Simulation summary

LiMgPdSn-type VFeCoAl was studied in r²SCAN, where its volume equals 12 Å³ per atom.
Within r2SCAN+rVV10, KSn2Se4 (space group Cm) is found to have a volume of 32 Å³ per atom.
Within r2SCAN+rVV10, Tl2PaNpSe4 (space group P2/m) is found to have a volume of 29 Å³ per atom.
Within r2SCAN+rVV10, In2GaBi2 (space group Ibam) is found to have a volume of 26 Å³ per atom.
Within r2SCAN+rVV10, LaAl3Br12 (space group P3121) is found to have a volume of 35 Å³ per atom.
MoPd2Ag (space group P4/mmm) was studied in r²SCAN, where its volume equals 15 Å³ per atom.
Within r2SCAN+rVV10, Tl2ThI4Br2 (space group C2/m) is found to have a volume of 41 Å³ per atom.
Within r2SCAN+rVV10, C16H17NO (space group Pc) is found to have a volume of 9 Å³ per atom.
RhAg2Zn5 (space group I4/mmm) was studied in r²SCAN, where its volume equals 14 Å³ per atom.
Ba2CoF6 (space group C2/m) was studied in r2SCAN+U, where its volume equals 16 Å³ per atom.
Mn4FeCo10Si5 (space group R-3m) was studied in r²SCAN, where its volume equals 11 Å³ per atom.
Within r²SCAN, TaRu3Ga2 (space group P4/mmm) is found to have a volume of 14 Å³ per atom.
Within r²SCAN, Ti10CrSb5 (space group I422) is found to have a volume of 18 Å³ per atom.
Within r²SCAN, La3CoAg (space group C2/m) is found to have a volume of 28 Å³ per atom.
SrCu2Ga5 (space group Immm) was studied in r²SCAN, where its volume equals 18 Å³ per atom.
Within r2SCAN+rVV10, Rb2TeCl2F4 (space group I4/mmm) is found to have a volume of 26 Å³ per atom.
SrRhPdAs2 (space group I-4m2) was studied in r²SCAN, where its volume equals 20 Å³ per atom.
Within r²SCAN, HfTi2Ru (space group Immm) is found to have a volume of 17 Å³ per atom.
Within r²SCAN, BaRh12P6 (space group R-3m) is found to have a volume of 15 Å³ per atom.
Within r²SCAN, Eu3In2O7 (space group Cmc21) is found to have a volume of 14 Å³ per atom.
Within r²SCAN, Ag6Au5Sb (space group C2/m) is found to have a volume of 18 Å³ per atom.
Within r2SCAN+rVV10, RbTlCu2Br4 (space group I222) is found to have a volume of 30 Å³ per atom.
Ti4BTe2 (space group I4/m) was studied in r²SCAN, where its volume equals 18 Å³ per atom.
Within r2SCAN+rVV10, Cs3Pb2I2Br5 (space group I4/mmm) is found to have a volume of 44 Å³ per atom.
Ca3Mg3In2 (space group P-62m) was studied in r²SCAN, where its volume equals 30 Å³ per atom.
MnScSe3 (space group R-3) was studied in r²SCAN, where its volume equals 23 Å³ per atom.
Within r²SCAN, Mn2FeNiN (space group P4/mmm) is found to have a volume of 12 Å³ per atom.
Within r²SCAN, ScTa5C4 (space group C2/m) is found to have a volume of 13 Å³ per atom.
Within r²SCAN, TiCr5Ga2 (space group P-4m2) is found to have a volume of 14 Å³ per atom.
FeRh2Pd (space group R-3m) was studied in r²SCAN, where its volume equals 14 Å³ per atom.
Within r²SCAN, Ru6PdP4 (space group P-6m2) is found to have a volume of 13 Å³ per atom.
Within r2SCAN+U, CuCd2(AsO4)2 (space group P-1) is found to have a volume of 14 Å³ per atom.